α-copper(II) orthovanadate, (001) surface, 6.1 Å thick film by DFT (PBEsol) -> net magnetic moment 0.08 μB/atom
F6NaRb2Ru(110) surface (space group Fm-3m, No. 225), 6.0 Å thin film by HSE06 hybrid DFT -> net magnetic moment 0.10 μB/atom
Rh$_{5}$CoAl$_{4}$ (space group P4/mmm) by r2SCAN meta-GGA -> net magnetic moment 0.30 μB/atom
CdCl2-type cobalt chloride (space group R$\bar{3}$m), nanosheet, 3L by mTASK -> net magnetic moment 1.00 μB/atom
UCoP$_{2}$ (space group P4/nmm), (100) surface, 7.3 Å thick film by DFT (PBEsol) -> net magnetic moment 0.33 μB/atom
MnFe$_{4}$ (space group Fmmm) by HSEsol -> net magnetic moment 2.47 μB/atom
Fe3N2 (space group Pnma), (001) surface, 22.0 Å film by AM05 -> net magnetic moment 1.33 μB/atom
Co2Ni2Cu (space group P-3m1), (10-10) surface, 8.5 Å film by r2SCAN meta-GGA -> net magnetic moment 1.02 μB/atom
Ca4Mn5CuNi2As8 (space group Fmm2) by DFT (PBEsol) -> net magnetic moment 0.76 μB/atom
Rh$_{6}$NiAl$_{5}$ (space group Cmmm) by HSE06 hybrid DFT -> net magnetic moment 0.16 μB/atom
KErTe$_{2}$ (space group R$\bar{3}$m) by DFT (PBEsol) -> net magnetic moment 0.70 μB/atom
Ir$_{2}$Co$_{3}$Ag (space group Pmm2) by r2SCAN meta-GGA -> net magnetic moment 0.99 μB/atom
TiFePt$_{2}$ (space group I4/mmm), (100) surface, 7.7 Å thick film by DFT (PBEsol) (remark: doubtful) -> net magnetic moment 0.55 μB/atom
Co$_{3}$Ag$_{2}$Al (space group C2/m) by DFT (PBEsol) -> net magnetic moment 0.75 μB/atom
cobalt (space group P6/mmm) by DFT-LDA -> net magnetic moment 1.57 μB/atom; vs experiment: Co (hcp, P63/mmc): saturation moment per atom 1.7 μB
Hf2MnIr (space group P4/mmm), (110) surface, 11.2 Å film by DFT-LDA -> net magnetic moment 0.29 μB/atom
Ba2FeNbO6 (space group Fm-3m) by SCAN (remark: not the ground state) -> net magnetic moment 0.50 μB/atom
AgRh$_{3}$Ni$_{3}$Pt$_{2}$ (space group Cm) by DFT-LDA -> net magnetic moment 0.38 μB/atom
Co$_{3}$Ni (space group Pmmn), (100) surface, 7.9 Å thick film by mBEEF -> net magnetic moment 1.52 μB/atom
Pd$_{2}$NiAu (space group P4/mmm), (110) surface, 3.9 Å thick film by PBEsol+SOC -> net magnetic moment 0.36 μB/atom
Ni$_{8}$Ga$_{2}$Sb, (001) surface slab, thickness ≈ 11 Å, indices referred to the ordered cell, Co substituted for the outermost Ni by DFT (PBEsol) -> net magnetic moment 0.20 μB/atom
YFeB (space group P4/nmm), (100) surface, 7.0 Å thick film by PBEsol+SOC -> net magnetic moment 0.11 μB/atom
Co$_{2}$PtRh$_{12}$ (space group I4/m) by r2SCAN meta-GGA -> net magnetic moment 0.50 μB/atom
PtNi8 (space group I4/mmm), (101) surface, 12.8 Å film by EV93 -> net magnetic moment 0.65 μB/atom